BaSrGe (F-43m, cubic) | vdW-DF2 | shear modulus (Hill average): 11.01 GPa | Young's modulus (Hill average): 28.31 GPa | elastic constant C11: 48.18 GPa | elastic constant C12: 8.93 GPa | elastic constant C44: 7.32 GPa | Poisson's ratio (Hill average): 0.286